{"formula": "C6H12N2O8", "sg": "P-1", "case": "4 GPa", "xc": "HSE06+D3", "calculated band gap [eV]": 5.68}
{"formula": "intermetallic Ru6CoAg", "sg": "Pm-3", "xc": "GAM", "calculated band gap [eV]": 0.00}
{"formula": "GeZrF6", "sg": "Cmme", "xc": "HSE06", "calculated band gap [eV]": 6.01}
{"formula": "Cs3AsO2S2", "sg": "Imm2", "xc": "DSH", "calculated band gap [eV]": 5.60}
{"formula": "GaAl3N3Sb", "sg": "P3m1", "xc": "r²SCAN+rVV10", "calculated band gap [eV]": 0.00}
{"formula": "Ir2Pd2CoNi3Si4", "sg": "Amm2", "xc": "BEEF-vdW", "calculated band gap [eV]": 0.00}
{"formula": "intermetallic CoPd5", "sg": "P-6m2", "xc": "LDA", "calculated band gap [eV]": 0.00}
{"formula": "COS (carbon oxysulfide)", "sg": "R3m", "xc": "r²SCAN+D3(BJ)", "calculated band gap [eV]": 5.11}
{"formula": "RbCaH3 (rubidium calcium hydride)", "sg": "Pm-3m", "case": "(001) biaxial strain, ε = +1.6%", "xc": "HSE06", "calculated band gap [eV]": 4.47}
{"formula": "Pt3Se4Te2", "sg": "Cm", "case": "6 GPa", "xc": "HSE06+D3(BJ)", "calculated band gap [eV]": 0.00}
{"formula": "intermetallic TaFe4Zn", "sg": "F-43m", "xc": "HSE06", "calculated band gap [eV]": 0.00}
{"formula": "XeF2 (xenon difluoride)", "sg": "I4/mmm", "xc": "HSE06+D3", "calculated band gap [eV]": 4.78}